Ni in place of one Mo atom 2.4 Å below the Si-terminated hexagonal MoSi2(10-11) surface by RPBE on rescaled rev-vdW-DF2 geometries (remark: the same calculation in rev-vdW-DF2 missed its lab check on pure metals) => ΔE_subst with ferromagnetic Ni(s) as source and Mo(s) as sink 0.88 eV, segregation energy E_seg with respect to the same type of site at a depth of 4.6 Å (negative if this site is favoured) -0.71 eV
Ni_Ti in TiSi₂(131) (C54 phase, Si/Ti termination, site depth 2.8 Å), lattice constants ordered a < b < c by RPBE on rescaled rev-vdW-DF2 geometries (remark: the same calculation in rev-vdW-DF2 missed its lab check on pure metals) => ΔE_subst with ferromagnetic Ni(s) as source and Ti(s) as sink 1.79 eV, segregation energy E_seg with respect to the same type of site at a depth of 4.6 Å (negative if this site is favoured) 0.17 eV
Li on Zr's site in amorphous ZrB2, mean over sites by RPBE on r2SCAN geometries (remark: not checked against measurements; a learned potential made the glass) => E_f of the substitutional defect relative to bulk Li and bulk Zr 1.66 eV
one tantalum atom replacing a host atom 4.0 Å beneath the (111) face of ferromagnetic nickel by rev-vdW-DF2 (remark: this method missed its lab check on pure metals) => energy to replace one nickel atom with tantalum, using solid tantalum and ferromagnetic solid nickel as reservoirs -0.97 eV
one H atom filling a single Ru vacancy 2.1 Å beneath the Al/Ru-terminated (110) facet of RuAl, H at the side of the vacancy, vacancy formation included by rev-vdW-DF2 (remark: this method missed its lab check on pure metals) => energy to substitute H for Ru, with H from ½ H₂(g) and Ru returned to Ru(s) 1.05 eV, segregation energy E_seg with respect to the same type of site at a depth of 4.2 Å (negative if this site is favoured) -0.49 eV
Sn in place of one Zr atom 1.1 Å below the Si-terminated ZrSi2(021) surface, axes c < a < b, Sn relaxes off the site by r2SCAN+rVV10 on rescaled rev-vdW-DF2 geometries (remark: the same calculation in rev-vdW-DF2 missed its lab check on pure metals) => ΔE_sub for host + α-Sn(s) → Sn-substituted host + Zr(s) 3.21 eV
substitutional palladium on an iridium site in a-Ir₄₅Ta₅₅, averaged over sites by PBEsol on r2SCAN geometries (remark: not checked against measurements; a learned potential made the glass; only 2 sites gave a value) => E_f of the substitutional defect relative to bulk Pd and bulk Ir 0.40 eV
Si/Ti-terminated Ti₅Si₃(0001) with one Si atom 2.6 Å below the surface replaced by Pt by BEEF-vdW on rescaled rev-vdW-DF2 geometries (remark: the same calculation in rev-vdW-DF2 missed its lab check on pure metals) => substitution energy of Pt for Si relative to bulk Pt and bulk Si 0.34 eV, segregation energy E_seg with respect to the same type of site at a depth of 5.1 Å (negative if this site is favoured) -0.30 eV
Al-terminated Al₃Ti(110) slab with one Rh atom substituted for Al in its uppermost atomic plane by rev-vdW-DF2 (remark: this method missed its lab check on pure metals) => substitution energy of Rh for Al relative to bulk Rh and bulk Al -0.11 eV, segregation energy E_seg with respect to the same type of site at a depth of 5.4 Å (negative if this site is favoured) 0.15 eV
Rh(100) slab with a single Sc-for-Rh substitution at 1.8 Å depth by RPBE on rescaled rev-vdW-DF2 geometries (remark: the same calculation in rev-vdW-DF2 missed its lab check on pure metals) => substitution energy of Sc for Rh relative to bulk Sc and bulk Rh -2.16 eV, segregation energy E_seg with respect to the same type of site at a depth of 3.7 Å (negative if this site is favoured) -0.33 eV
Ga in place of one Al atom 2.9 Å below the Al-terminated NiAl(100) surface by BEEF-vdW on rescaled rev-vdW-DF2 geometries (remark: the same calculation in rev-vdW-DF2 missed its lab check on pure metals; the clean slab may be magnetic) => ΔE for host + GaH₃(g) → host with Ga in place of one Al + 3/2 H₂(g) + Al(s) -0.74 eV
substitutional sodium on an tungsten site in a-W₆₄B₂₀N₁₆, averaged over sites by r2SCAN (remark: not checked against measurements; a learned potential made the glass) => E_f of the substitutional defect relative to bulk Na and bulk W 2.47 eV
single H-for-Ir substitution 0.8 Å under the terminating Si plane of IrSi(011), b < a < c convention, H at the vacancy's side, vacancy formation taken into account by BEEF-vdW on rescaled rev-vdW-DF2 geometries (remark: the same calculation in rev-vdW-DF2 missed its lab check on pure metals; metastable, as the impurity lies lower away from the site) => energy to substitute H for Ir, with H from ½ H₂(g) and Ir returned to Ir(s) 1.46 eV, segregation energy E_seg with respect to the same type of site at a depth of 3.5 Å (negative if this site is favoured) -0.43 eV
Ru(101̄0) slab with a single Zr-for-Ru substitution at 0.7 Å depth by RPBE on rescaled rev-vdW-DF2 geometries (remark: the same calculation in rev-vdW-DF2 missed its lab check on pure metals) => substitution energy of Zr for Ru relative to bulk Zr and bulk Ru -1.29 eV, segregation energy E_seg with respect to the same type of site at a depth of 4.6 Å (negative if this site is favoured) -0.90 eV
Hf on W's site in amorphous W50Si20N30, mean over sites by r2SCAN (remark: not checked against measurements; a learned potential made the glass) => E_f of the substitutional defect relative to bulk Hf and bulk W -1.73 eV
one Ga atom replacing an N atom in the topmost plane of the TiN(100) surface, Ga moves off-site on relaxation by r2SCAN+rVV10 on rescaled rev-vdW-DF2 geometries (remark: the same calculation in rev-vdW-DF2 missed its lab check on pure metals; run without spin, though it may be magnetic) => defect formation energy of substitutional Ga at N site, μ_Ga from GaH₃(g) − 3/2 H₂, μ_N from NH₃(g) − 3/2 H₂ 0.72 eV, segregation energy E_seg with respect to the same type of site at a depth of 4.3 Å (negative if this site is favoured) -4.64 eV
substitutional potassium on an hafnium site in a-Hf₄₁Si₁₁N₄₈, averaged over sites by RPBE on r2SCAN geometries (remark: not checked against measurements; a learned potential made the glass) => E_f of the substitutional defect relative to bulk K and bulk Hf 3.37 eV
Ni/Si-terminated NiSi(010) with one Si atom in the outermost plane replaced by Zn, b < a < c setting by BEEF-vdW on rescaled rev-vdW-DF2 geometries (remark: the same calculation in rev-vdW-DF2 missed its lab check on pure metals) => substitution energy of Zn for Si relative to bulk Zn and bulk Si 0.03 eV, segregation energy E_seg with respect to the same type of site at a depth of 5.0 Å (negative if this site is favoured) -0.64 eV
H-doped Ir(100) (one substitutional H in the topmost layer), H at the side of the vacancy, vacancy formation included by BEEF-vdW on rescaled rev-vdW-DF2 geometries (remark: the same calculation in rev-vdW-DF2 missed its lab check on pure metals; the real surface reconstructs, unlike this one; metastable, as the impurity lies lower away from the site) => energy to substitute H for Ir, with H from ½ H₂(g) and Ir returned to Ir(s) 0.97 eV, segregation energy E_seg with respect to the same type of site at a depth of 3.8 Å (negative if this site is favoured) -1.22 eV
B on Ti's site in amorphous Ti42Si8N50, mean over sites by r2SCAN (remark: not checked against measurements; a learned potential made the glass) => E_f of the substitutional defect relative to bulk B and bulk Ti 2.76 eV
one Br atom filling a single Ti vacancy 5.1 Å beneath the Si/Ti-terminated (210) facet of TiSi, a > c > b by BEEF-vdW on rescaled rev-vdW-DF2 geometries (remark: the same calculation in rev-vdW-DF2 missed its lab check on pure metals) => substitutional formation energy E_f (μ_Br from gaseous HBr minus 1/2 H₂, μ_Ti from bulk solid Ti) 6.12 eV